Formula & Case & Functional & Remark & Result \\
\hline
elementary step SiH2F* + * → SiH2* + F* on Mo3Si(110) with Si termination & - & rev-vdW-DF2 & - & F-Si bond length in the transition state (breaking bond) 2.01 Å; ν‡ (magnitude of the imaginary frequency, fixed slab) 121 cm^-1; net Bader charge on the adsorbate in the activated complex -0.73 e; ZPE correction to E_a,fwd -0.03 eV \\
the aqueous cleavage of the Si-O bond of Si(OH)3-OSi(OH)F2 (a cluster model of SiO2) by acid hydrolysis with H3O⁺ & 3 further explicit waters, etchant at 1 mol/L, associative path & PBE0-D3(BJ)/SMD//B3LYP-D4 & this method missed its lab check; probably too high, as the hydronium must stay beside the bond & Gibbs free energy barrier at 25 °C (largest rise from the reactants or any preceding minimum) 87.6 kJ/mol; log10 of the reaction rate per bond in 1/s from the Eyring equation at 25 °C with 1 M etchant -2.6 \\
dissociative electron attachment to gas-phase SiF(OSiH3) yielding Si(OSiH3)⁻ + F & - & B2GP-PLYP-D3(BJ)//ωB97X-D3(BJ) & not checked against measurements & thermochemical reaction threshold ΔE(0 K) 5.81 eV \\
germanium dangling bond with two Ge neighbors and one O neighbor, near the interface between Ge(001) and Al2O3 & 0.3 Å into the Ge from interface 2, the lower (001) face of Ge against Al2O3, total charge +1, reaction: among the atoms of Ge-H + H in a bond of the channel, a step that breaks Ge-H, Ge-H, Ge-H and O-Al and forms Ge-H, Ge-Ge and O-H & HSE & one path at one site in one model; a more direct path may be much lower; not checked against measurements & energy of the activated complex (ref. neutral DB alone, H2(g) and one hole at the Ge VB edge) 0.99 eV \\
SiH2OH* → SiHOH* + H* on the Si-terminated tetragonal WSi2(112) surface & - & r2SCAN+rVV10//rev-vdW-DF2 & not checked against measurements & reaction energy at infinite separation of the adsorbed species -0.32 eV \\
reaction MoHCp(CO)3(g) + 1/12 (CH3)3CNH2(g) → Mo(s) + 5/3 CH2CHCCH(g) + 1/12 CH3CN(g) + 3/2 CO2(g) & - & optB88-vdW//rev-vdW-DF2 & this method missed its lab check, putting depositions too far uphill & reaction energy (electronic) 3.14 eV; Gibbs free energy of reaction at 200 °C and 1 bar partial pressure of each gas 1.39 eV; Gibbs free energy of reaction at 300 °C and 1 bar partial pressure of each gas 1.04 eV; Gibbs free energy of reaction at 400 °C and 1 bar partial pressure of each gas 0.69 eV \\
amorphous multicomponent oxide with In, Ga and Zn cations in a mole ratio of 1:2:1 & O atom (neighbours Ga at 1.84 Å (which has 4 O), Ga at 1.92 Å (4 O), Zn at 2.03 Å (4 O); 2.14 Å from the defect) at an O vacancy (charge 0; the missing O was bonded to 1 In, 2 Ga and 1 Zn; nearest metals Ga at 1.6 Å, In at 1.7 Å, Ga at 2.1 Å, Zn at 2.5 Å and Zn at 3.6 Å) & r²SCAN & not checked against measurements; a learned potential made the glass; with the core hole its sign may differ & initial-state O 1s binding energy relative to the average for oxygen in the defect-free film -0.09 eV; initial-state ΔBE(O 1s) vs. the same atom without the defect 0.85 eV \\
amorphous InGaZnO4 (cooled at 270 K/ps) & Zn atom (bonded to 4 O; 2.86 Å from the defect) at an O vacancy holding two H (charge +2; as one H on metal and a hydroxyl; the missing O was bonded to 2 In, 1 Ga and 1 Zn; nearest metals Ga at 1.7 Å, Zn at 2.2 Å, In at 2.3 Å, In at 2.3 Å and In at 3.7 Å) & LAK on r2SCAN geometries & such values missed their lab check; a learned potential made the glass & ⁶⁷Zn C_Q 21.9 MHz \\
H-terminated Si(100)-(2×1), one H per surface dimer atom & reaction Si-H* + Si(nPr)(OMe)3 → Si-OMe* + SiH(nPr)(OMe)2 (Si(nPr)(OMe)3 = trimethoxy(propyl)silane), 1.18 nm² surface unit cell & rev-vdW-DF2//r2SCAN+rVV10 & r2SCAN+rVV10 missed its lab check on barriers & activation energy E_a referenced to the adsorbed state 1.25 eV; apparent activation energy relative to the separated reactants 0.74 eV \\
gaseous HfCl4(PMe3)⁻ & doublet, anion of: tetrachloro(trimethylphosphine)hafnium & ωB97X-D3(BJ) & - & largest chlorine–hafnium–phosphorus bond angle 158 ° \\
polar orthorhombic (Pca21) HfO2 with In on 18.8% of the cation sites and compensating vacancies on 4.69% of the O sites & stress-free, one quasi-random Hf26In6O61 cell & LDA & not checked against measurements; the polar phase is strongly distorted & average high-frequency dielectric constant ε_∞ 5.06 \\
Ge in place of one Ru atom 4.3 Å below the Al-terminated RuAl(100) surface & - & rev-vdW-DF2 & this method missed its lab check on pure metals & energy to replace one ruthenium atom with germanium using the elemental solids as reservoirs 0.89 eV \\